F⁻ attack on a Si(OSiH$_{3}$)$_{2}$F-OSiH$_{3}$ cluster representing SiO$_{2}$ with Si–O bond rupture in aqueous medium, 1 M etchant, 3 more waters treated explicitly, associative channel by ωB97M-V/SMD//B3LYP-D4 (remark: this method missed its lab check) -> Gibbs energy of the intermediate relative to the separated reactants (adduct, 25 °C) 2.3 kJ/mol